Calculated properties

CsBiN (010) (C2/m), 8.1 Å slab; DFT-HSE06 (remark: doubtful: it includes the strain energy of another functional's geometry); specific surface energy: 0.12 J/m²
In2Sn7 (P-31m), (10-11) surface, 8.5 Å film; HSE12s+SOC (remark: doubtful: it includes the strain energy of another functional's geometry); specific surface energy: 0.37 J/m²
PbSnSSe (11-20) (R3m), 8.4 Å slab; DFT-HSE06 (remark: doubtful: the cells may differ in a second way, such as a distortion that only some of them made, so their differences needn't come from the stated change); specific surface energy: 0.14 J/m²
Ag6ZnGa5 (010) (C2/m), 13.1 Å slab; DFT (LDA) (remark: doubtful: it includes the strain energy of another functional's geometry); specific surface energy: 0.94 J/m²
MgAgCl3 (P-31m), (10-10) surface, 22.7 Å film; N12 (remark: doubtful: it includes the strain energy of another functional's geometry); specific surface energy: 0.13 J/m²
Sc2TeS (P63/mmc), (11-20) surface, 9.5 Å film; HISS (remark: doubtful: it includes the strain energy of another functional's geometry); specific surface energy: 0.91 J/m²
CaRhSn2 (001) (Cmcm), 14.9 Å slab; r2SCAN+SOC; specific surface energy: 0.93 J/m²
Hf5CuZn4 (101) (P4/mmm), 9.5 Å slab; DFT-HSE06 (remark: doubtful: it includes the strain energy of another functional's geometry); specific surface energy: 2.08 J/m²
Ti3Ir (010) (Immm), 6.6 Å slab; r2SCAN+SOC (remark: doubtful: it includes the strain energy of another functional's geometry); specific surface energy: 2.28 J/m²
B5N4P (100) (I-4), 6.0 Å slab; DFT-PBEsol; specific surface energy: 2.92 J/m²
Mo2Ru4CuAl (11-20) (R-3m), 10.6 Å slab; DFT (LDA) (remark: doubtful: it includes the strain energy of another functional's geometry); specific surface energy: 3.07 J/m²
Rb3TaSe2Po2 (Fmm2), (110) surface, 17.0 Å film; DFT-r2SCAN; specific surface energy: 0.17 J/m²
PdNiAu2Sn6 (010) (P21/c), 9.6 Å slab; DFT-PBEsol; specific surface energy: 0.75 J/m²
Zr4VN4 (110) (I4/m), 9.8 Å slab; DFT-r2SCAN; specific surface energy: 2.73 J/m²
Nb3VGa2C2 (11-20) (P3m1), 7.7 Å slab; mBEEF (remark: doubtful: it includes the strain energy of another functional's geometry); specific surface energy: 2.42 J/m²
AgCu5 (010) (Amm2), 6.6 Å slab; DFT-PBEsol; specific surface energy: 1.62 J/m²